First-principles data

| formula | case | functional | remark | result |
|---|---|---|---|---|
| free-standing (100) slab of antipolar orthorhombic (Pbca) Hf0.5Zr0.5O2 with 6 cation layers | indexed on a 10.0 × 5.2 × 5.1 Å cell, Hf and Zr in alternate planes, with 2 × (O added as a peroxide) on each face per 27 Å² cell | one-shot HSE06 on r²SCAN+rVV10 orbitals and geometries | not checked against measurements; the k-mesh can miss a band edge | two-surface average ionization energy (IE) 8.79 eV; EA (average of both surfaces) 4.38 eV; calculated band-gap energy (counting any surface states) 4.39 eV |
| free-standing (011) slab of polar orthorhombic (Pca21) ZrO2 with 10 cation layers | polar axis c, bare | one-shot HSE06 on r²SCAN+rVV10 orbitals and geometries | not checked against measurements; it may have no barrier to the lower form; only metastable; the k-mesh can miss a band edge | IP of the P+ surface 5.08 eV; IP (P⁻ surface) 7.01 eV; Eea (positively polarised face) 1.34 eV; depth of the conduction band minimum below the vacuum level of the negative polar face 3.27 eV; calculated band-gap energy (counting any surface states) 3.73 eV |